Computed values

At the HSE06 hybrid DFT level, orthorhombic K3SbS4 shows a calculated bandgap energy of 3.39 eV. At the r2SCAN meta-GGA level, ZnTi2N in Cmcm shows a mass density of 5.78 g/cm3, an energy above the convex hull of competing phases of -8 meV atom⁻¹, a cohesive energy per atom of 5.08 eV per atom and a D(EF) of 0.53 per eV per atom. At the the RPA on the rivals' mixture (on r2SCAN's orbitals) level, HfC2N4 in Pbcn shows a RPA energy with respect to decomposition products of 131 meV atom⁻¹. At the r2SCAN meta-GGA level, ScGe2 in Cmcm shows a G-modulus of 60 GPa and a modulus of elasticity in tension of 146 GPa.